Simulation summary

Q: What does HSE06 on r2SCAN geometries give for Si3Ge (P-4m2) with Pb on 1.04% of the Si sites (3.8×10²⁰ cm⁻³) (ordered alloy, periodic array of neutral dopants, site beside 2 Si and 2 Ge, at the undoped r2SCAN lattice, site symmetry mm2, no spin-orbit coupling) (remark: not checked against measurements; another form is close in energy, and other methods may prefer it)?
A: The height of the conduction valley at 0.33 of the Γ-to-Z distance above the conduction band minimum in the pristine host is 0.180 eV and the change upon doping in the energy offset from the CBM of the conduction valley at fractional position 0.33 on the path from Γ to Z is -0.003 eV.